Within r2SCAN+U, Ba2CuFeO5 (No. 47) is found to have a largest local moment of 3.74 μ_B, a net magnetization of 0.42 T, an absolute DOS spin polarization at E_F of 33 % and an E(lowest non-FM order) − E(FM) of 49 meV per magnetic atom.
The (111) surface of BaPt2As2 (P4/mmm) was studied in r²SCAN, where its vacuum work function equals 3.74 eV.
Zn3AsICl2 (Pm) was studied in the study of doping limits (r2SCAN+rVV10, against HSE06's band edges), where its depth of the n-type pinning level below the bottom of the conduction band equals 0.48 eV, its p-type Fermi-level pinning energy above the valence-band maximum equals -0.02 eV and its doping limit (lesser of n-type and p-type) equals -0.02 eV.
Within PET-MAD corrected by r2SCAN, by classical dynamics, tysonite lanthanum fluoride (No. 165) (element: F, temperature: 800, vacancies: 0) (remark: an upper limit) is found to have a log₁₀ F tracer diffusivity (or upper bound) in the defect-free crystal at 800 K from MD with a DFT-corrected potential of -7.35 cm²/s and a log₁₀ σ_F (ionic, 800 K, perfect crystal, value or upper limit) of -2.26 log₁₀ of S/cm.
SmPdCd (No. 189) was studied in r²SCAN (remark: 4f levels left out), where its computed VBM–CBM gap equals 0.00 eV.
Within r²SCAN, YInSe2 (P63/mmc) is found to have a ΔE_f of -1.51 eV/atom.
Interstitial H in BiCuO2 (P21/m) was studied in the study of a defect (r2SCAN+rVV10, against HSE06's band edges), where its formation energy of the defect with the Fermi level at mid-gap, under growth conditions that favour it equals 0.63 eV.
Within r2SCAN+rVV10, KCuTe (No. 194) is found to have a magnetic moment of 0.00 μB/atom.
Within r2SCAN+rVV10, the (0 0 1) surface plane of nickel disulfide (No. 15) (spin-unpolarized) is found to have a surface energy σ of 0.65 J m-2.
When PbO2 (plattnerite, P42/mnm) is measured, the density is 9.63 g/cm³ (calculated from unit cell). When PbO2 (tetragonal, P42/mnm) is measured, the cohesive energy is 3.3235 eV per atom (0 K). PbO2 (P-3m1) was studied in r2SCAN+rVV10, where its density equals 9.25 g/cm^3, its energy above the convex hull of competing phases equals 157 meV/atom and its cohesive energy E_c equals 3.81 eV/atom.
UWO6 (No. 225) was studied in HSE06, where its computed VBM–CBM gap equals 3.07 eV.
Nb2MoGaN (No. 63) was studied in r²SCAN, where its magnetic moment equals 0.00 μB/atom.
Experimentally, BiOBr (P4/nmm) has a smallest direct gap of 3.0 eV (293 K, optical absorption). tetragonal bismuth oxybromide was studied in HSE06, where its computed direct band gap equals 3.30 eV.
Experiment gives PuB2 (P6/mmm) a density of 12.67 g/cm³ (hexagonal, theoretical density from lattice). AlB2-type plutonium diboride was studied in PBE, where its density equals 12.94 g/cm^3, its energy above the convex hull of competing phases equals 3 meV/atom, its cohesive energy E_c equals 5.72 eV/atom and its density of states at the Fermi level equals 1.61 per eV per atom.
Within r2SCAN+rVV10, half-Heusler TiNiSn (F-43m) is found to have a ΔE_f of -0.60 eV/atom.
ZnTe doped to 10^17.8 cm⁻³ with arsenic and grown at 1000 °C with the anion chemical potential a fraction 0.2 of the way from the anion-poor to the anion-rich limit was studied in HSE (33% exact exchange) defect energies in mass action, where its log10 of the p-type carrier density in 1/cm³ equals 17.68, its log₁₀ of the concentration of compensating charges in cm⁻³ equals 14.48 and its dopant supersaturation equals -1.02 eV.